Computed values

According to r2SCAN+rVV10, Zn(AsF6)2 (P-1) has a single-crystal elastic constant C45 of 4.0 GPa, a single-crystal elastic constant C46 of -0.4 GPa and a single-crystal elastic constant C56 of -3.3 GPa. At the DFT-r2SCAN level, Pd3 Pt4 Zr2 (C2/m, #12) shows a single-crystal elastic constant C11 of 312 GPa, a single-crystal elastic constant C12 of 179 GPa, a single-crystal elastic constant C13 of 151 GPa, a single-crystal elastic constant C22 of 277 GPa, a single-crystal elastic constant C23 of 171 GPa and a single-crystal elastic constant C33 of 317 GPa. At the r2SCAN+rVV10 level, Br2 H1 Np1 (P63/mmc, #194) shows an E(VB) − E(VB−1) in the spin channel of the valence-band maximum of 0.00 eV. According to r2SCAN+U+rVV10, CoRe2O8·4H2O (P-1, #2) has a single-crystal elastic constant C11 of 40.8 GPa, a single-crystal elastic constant C12 of 20.6 GPa, a single-crystal elastic constant C13 of 22.2 GPa, a single-crystal elastic constant C22 of 28.1 GPa, a single-crystal elastic constant C23 of 15.7 GPa and a single-crystal elastic constant C33 of 41.3 GPa. At the DFT-r2SCAN level, Co1 La2 Ni3 Si4 (P-4m2, #115) shows a G of 72.8 GPa, a Young's modulus of 182 GPa, a Poisson's ratio ν of 0.25, a density ρ of 6.37 g/cm^3, an inverse volume compressibility of 121 GPa and a universal elastic anisotropy (AU) of 0.36. At the DFT-r2SCAN level, Ni2 Sc3 Zn9 (Immm, #71) shows an ε2 at 3 eV excluding the intraband (Drude) term of 9.5 and an ε2 at 5 eV excluding the intraband (Drude) term of 9.1. According to DFT-r2SCAN, Ba6 Ge1 Sn2 (P-62m, #189) has an optical absorption per unit volume of a small spherical particle in water between 400 and 700 nm of 17 μm²/μm³ and an optical absorption per unit volume of a small spherical particle in water between 700 and 1350 nm of 3.8 μm²/μm³. At the DFT-r2SCAN level, C2 In1 Te1 Zr4 (P-6m2, #187) shows an ε2 at 0.5 eV excluding the intraband (Drude) term of 43, an ε2 at 0.75 eV excluding the intraband (Drude) term of 45, an ε2 at 1 eV excluding the intraband (Drude) term of 35, an ε2 at 1.25 eV excluding the intraband (Drude) term of 24, an ε2 at 1.5 eV excluding the intraband (Drude) term of 19 and an ε2 at 2 eV excluding the intraband (Drude) term of 15.